Calculated properties

1. Zr3NbMoMnGe3 (space group Immm): r2SCAN elastic shear modulus 72 GPa, E 184 GPa
2. SrCa3Hf4O12 (space group Pm): r2SCAN elastic shear modulus 99 GPa, E 249 GPa
3. KTl3UO5 (space group Cm): r2SCAN elastic shear modulus 18 GPa, E 46 GPa
4. SrGa12O19 (space group P63/mmc): r2SCAN elastic shear modulus 85 GPa, E 224 GPa
5. TiSn2O6 (space group P42/mnm): r2SCAN elastic shear modulus 104 GPa, E 270 GPa
6. Cu3Zr8N12 (space group R-3m): r2SCAN elastic shear modulus 39 GPa, E 110 GPa
7. MgZnAl2As2Te2 (space group Pmc21): r2SCAN elastic shear modulus 27 GPa, E 70 GPa
8. MgPtTe (space group F-43m): r2SCAN elastic shear modulus 29 GPa, E 80 GPa